Calculated properties

compound  case  theory  remark  result
fluorinated wurtzite ZnO(10-10) with 11.9 F/nm²  ligand transfer F* + In(CH3)3 → CH3* + InF(CH3)2, which hands CH3 to a top Zn atom (originally bonded to 4 F and 1 O), in-plane supercell area: 1.34 nm2  RPBE//r2SCAN+rVV10  not checked against measurements; the surface is metastable, as it has a lower form  adsorption energy of the unreacted molecule (negative = exothermic) 0.27 eV; reaction energy ΔE = E(separated products) − E(separated reactants) 0.36 eV; reaction energy from the separated reactants to the adsorbed products, before desorption -0.22 eV; product desorption energy 0.59 eV; energy change of reaction at infinite separation of reactants and products, using the lowest-energy form of the surface found -0.07 eV
silicon (100)-(2×1) whose dimers each hold one OH and one hydrogen, with all OH on the same side of the row  etch step (*Si)2(*SiH)Si(OH) + HCl(g) → (*Si)(*SiH)SiCl(OH) + *SiH (HCl breaking the Si-Si back bond), in-plane supercell area: 1.18 nm2  r2SCAN+rVV10  not checked against measurements  adsorption energy of the unreacted molecule (negative = exothermic) -0.53 eV; reaction energy from the separated reactants to the product -0.50 eV; reaction energy relative to the separated reactants, at the most favorable site found -0.60 eV